Calculated properties

At the B3LYP-D4/C-PCM with 12 explicit outer waters level, aqueous [Ge(C2H4O2)(OH)4]²⁻ (octahedral, singlet, ligand bound by 2 alcohol O; ligand, in any protonation state: ethylene glycol) shows a mean bond length from Ge to the ligand's alcohol O of 1.926 Å, a mean bond length from Ge to hydroxide of 1.915 Å, a number of hydrogen bonds donated to the outer waters of 2 and a number of hydrogen bonds accepted from the outer waters of 10.